First-principles data

Task: estimate the r2SCAN result for Li2CaGeO4 (space group I-42m).
Answer: electronic permittivity 3.13, lowest optical vibration at Γ 184 cm⁻¹, highest vibration at Γ, with the longitudinal shift 811 cm⁻¹, lowest polar vibration 184 cm⁻¹ and static birefringence 0.62

Q: What does r2SCAN give for ThNCl (space group P4/nmm, tetragonal)?
A: The electronic permittivity is 5.50.